Computed values

| Crystal | System | Theory | Remark | Result |
|---|---|---|---|---|
| amorphous Al2O3 with 7.2 OH per nm² | MoOF4 adsorbed on a full inhibitor layer of acetic acid (bound by AcOH + OH* → C2H3O2* + H2O; 5.4 per nm²), less one molecule per cell,, 1.11 nm² cell, gas at 10 Pa | transition-state theory on optB88-vdW//r2SCAN+rVV10 | not checked against measurements; a better pose may have been missed; one patch of a glass that a learned potential made; the reference layer relaxed to a lower form; the slab has a lower form; with estimated vibrations | base-10 logarithm of the equilibrium fractional coverage of the intact adsorbate at 400 °C, without reactions -6.4 |
| a-Si$_3$N$_4$ with an areal density of 4.3 per nm² for NH$_2$ and 4.3 per nm² for NH | (cyclopentadienyl)tris(dimethylamido)hafnium adsorbed on a full inhibitor layer of benzotriazole (bound by benzotriazole + NH2* → C6H4N3* + NH3; 3.4 per nm²), less one molecule per cell,, 1.16 nm² periodic slab, gas held at 10 Pa | transition-state theory on rev-vdW-DF2//r2SCAN+rVV10 | not checked against measurements; one patch of a glass that a learned potential made; the slab has a lower form; with estimated vibrations | base-10 logarithm of the equilibrium fractional coverage of the intact adsorbate at 250 °C, without reactions -8.3 |
| amorphous SiO2 with 4.1 OH per nm² | MoCl5 adsorbed on a full inhibitor layer of HCOOH (bound by HCOOH + OH* → CHO2* + H2O; 4.1 per nm²), 1.45 nm² cell, gas at 10 Pa | transition-state theory on rev-vdW-DF2//r2SCAN+rVV10 | not checked against measurements; one patch of a glass that a learned potential made; the slab has a lower form; with estimated vibrations | base-10 logarithm of the equilibrium fractional coverage of the intact adsorbate at 400 °C, without reactions -7.9 |
| bare Ru(0001) surface | HfCl4 adsorbed on a full inhibitor layer of methanesulfonic acid (bound by MeSO3H → CH3SO3* + ½ H2; 5.7 per nm²), less one molecule per cell,, 1.57 nm² periodic slab, gas held at 10 Pa | transition-state theory on rev-vdW-DF2//r2SCAN+rVV10 | not checked against measurements; a better pose may have been missed; the inhibitors move aside, over an unknown barrier; with estimated vibrations | base-10 logarithm of the equilibrium fractional coverage of the intact adsorbate at 250 °C, without reactions -0.9 |
| bare W(110) surface | MoO2Cl2 adsorbed on a full inhibitor layer of trimethoxy(propyl)silane (bound by Si(nPr)(OMe)3 → SiC5H13O2* + CH2O* + ½ H2; 2.0 per nm²), 1.48 nm² periodic slab, gas held at 10 Pa | transition-state theory on r2SCAN+rVV10 | not checked against measurements; the adsorbed precursor is ionized, so this holds only at about one per cell; the reference layer relaxed to a lower form; with estimated vibrations | base-10 logarithm of the equilibrium fractional coverage of the intact adsorbate at 400 °C, without reactions -4.1 |
| bare Cu(111) surface | H2O adsorbed on a full inhibitor layer of hexafluoroacetylacetone (enol) (bound by Hhfac → C5HO2F6* + ½ H2; 2.7 per nm²), 1.48 nm² periodic slab, gas held at 10 Pa | transition-state theory on rev-vdW-DF2//r2SCAN+rVV10 | r2SCAN+rVV10 missed its lab check on layers' densities and losses; includes a rearrangement of the surface | base-10 logarithm of the equilibrium fractional coverage of the intact adsorbate at 250 °C, without reactions -8.6 |
| bare Mo(110) | MoO2Cl2 adsorbed, 1.12 nm² cell, gas at 10 Pa | transition-state theory on r2SCAN+rVV10 | a structure isn't fully relaxed; the adsorbed molecule has a nearly broken bond | base-10 logarithm of the equilibrium fractional coverage of the intact adsorbate at 250 °C, without reactions 0.0 |
| bare TiN(100) surface | TiCl4 adsorbed on a full inhibitor layer of acetic acid (bound by AcOH → C2H3O2* + ½ H2; 5.6 per nm²), 1.78 nm² periodic slab, gas held at 10 Pa | transition-state theory on rev-vdW-DF2//r2SCAN+rVV10 | not checked against measurements; the adsorbed precursor is ionized, so this holds only at about one per cell; with estimated vibrations | base-10 logarithm of the equilibrium fractional coverage of the intact adsorbate at 250 °C, without reactions -7.5 |
| non-crystalline HfO$_2$ with 6.7 surface OH groups per square nanometer | tricarbonyl(trimethylenemethane)ruthenium adsorbed on a full inhibitor layer of acetic acid (bound by AcOH + OH* → C2H3O2* + H2O; 6.7 per nm²), 1.19 nm² periodic slab, gas held at 10 Pa | transition-state theory on rev-vdW-DF2//r2SCAN+rVV10 | not checked against measurements; one patch of a glass that a learned potential made; with estimated vibrations | base-10 logarithm of the equilibrium fractional coverage of the intact adsorbate at 250 °C, without reactions -9.0 |